First-principles data

| crystal | space group | system | functional | result |
|---|---|---|---|---|
| Sc2Si2Se | #187 | spin-orbit: if heavy | r2SCAN meta-GGA | ρ_ph(300 K) along the best-conducting direction (r2SCAN, SOC-corrected where applicable) 14.16 μΩ cm; r2SCAN electrical resistivity anisotropy ratio (max/min, including any SOC correction) 7.92; resistivity due to phonon scattering at 77 K, calculated with Ziman's formula 2.27 μΩ cm; d ln ρ_e-ph/dT at T = 300 K (r2SCAN, SOC-corrected where applicable) 0.399 % per K; electron Drude lifetime τ_D at T = 300 K from r2SCAN, with spin–orbit correction if any 17.3 fs; bare plasma frequency from the r2SCAN functional, after any correction for spin-orbit effects 3.77 eV |
| Ti2GaC | R-3m | spin-orbit: if heavy | r2SCAN meta-GGA | ρ_ph(300 K) along the best-conducting direction (r2SCAN, SOC-corrected where applicable) 11.73 μΩ cm; r2SCAN electrical resistivity anisotropy ratio (max/min, including any SOC correction) 3.54; Ziman resistivity ρ_e-ph at T = 77 K (r²SCAN plus SOC correction, if any) 1.82 μΩ cm; d ln ρ_e-ph/dT at T = 300 K (r2SCAN, SOC-corrected where applicable) 0.413 % per K; electron Drude lifetime τ_D at T = 300 K from r2SCAN, with spin–orbit correction if any 19.4 fs; bare plasma frequency from the r2SCAN functional, after any correction for spin-orbit effects 4.05 eV |
| ScTi3N4 | #221 | spin-orbit: if heavy | r2SCAN meta-GGA | ρ_ph(300 K) along the best-conducting direction (r2SCAN, SOC-corrected where applicable) 18.78 μΩ cm; r2SCAN electrical resistivity anisotropy ratio (max/min, including any SOC correction) 1.00; Ziman resistivity ρ_e-ph at T = 77 K (r²SCAN plus SOC correction, if any) 1.53 μΩ cm; d ln ρ_e-ph/dT at T = 300 K (r2SCAN, SOC-corrected where applicable) 0.433 % per K; electron Drude lifetime τ_D at T = 300 K from r2SCAN, with spin–orbit correction if any 5.6 fs; bare plasma frequency from the r2SCAN functional, after any correction for spin-orbit effects 6.80 eV |
| Mg2RhPdIn2 | #115 | spin-orbit: if heavy | r2SCAN meta-GGA | ρ_ph(300 K) along the best-conducting direction (r2SCAN, SOC-corrected where applicable) 6.66 μΩ cm; r2SCAN electrical resistivity anisotropy ratio (max/min, including any SOC correction) 2.83; Ziman resistivity ρ_e-ph at T = 77 K (r²SCAN plus SOC correction, if any) 1.55 μΩ cm; d ln ρ_e-ph/dT at T = 300 K (r2SCAN, SOC-corrected where applicable) 0.354 % per K; Drude scattering time τ at 300 K 16.2 fs; ħω_p (r²SCAN) 5.96 eV |